Simulation summary

DFT (r2SCAN) gives a nickel dopant on a palladium site (4-fold site) in Sr₂PtPd₃Si₄ (C222) (site fraction 1/9) a lattice parameter a of 6.018 Å, a b lattice parameter of 6.027 Å, a unit-cell edge length c of 10.11 Å, an avg. dopant–NN distance (4 neighbors) of 2.341 Å and a ΔV_atom/V_atom of -0.914 %.

hybrid DFT (HSE06) predicts that Rb₃AsS₄ (I4̄3m) has a lattice parameter a of 8.053 Å, a calculated density of 2.923 g/cm^3, an average nearest-neighbour interatomic distance of 2.598 Å and an average distance from As to its 4 nearest neighbors of 2.182 Å.

DFT (r2SCAN) predicts that a lead dopant on an antimony site (site 3 of 3) in Pt₂SnSb₃ (Pm) (doped with 16.7% lead) has a lattice parameter a of 5.416 Å, a b lattice parameter of 3.951 Å, a unit-cell edge length c of 6.709 Å, an avg. dopant–NN distance (4 neighbors) of 2.823 Å and a ΔV_atom/V_atom of 1.115 %.

DFT-PBEsol gives an antimony dopant on a silicon site in SiGeO₄ (Cmmm) (site fraction 1/4) a lattice parameter a of 6.277 Å, a b lattice parameter of 6.251 Å, a unit-cell edge length c of 2.875 Å, an avg. dopant–NN distance (6 neighbors) of 2.029 Å and a ΔV_atom/V_atom of 8.036 %.